Simulation summary

amorphous InGaZnO4 with a low mass density of 5.24 g cm⁻³, O atom (bonded to 1 In, 1 Ga and 2 Zn; to 1 Ga and 2 Zn without the defect; 2.15 Å from the defect) at an O vacancy (charge 0; the missing O was bonded to 2 Ga and 1 Zn; nearest metals Ga at 1.5 Å, Ga at 1.6 Å, Zn at 1.9 Å, Zn at 3.1 Å and Ga at 3.7 Å) by DFT (r2SCAN) (remark: such values missed their lab check; a learned potential made the glass) → ¹⁷O quadrupole coupling constant (C_Q) 3.18 MHz, ηQ 0.55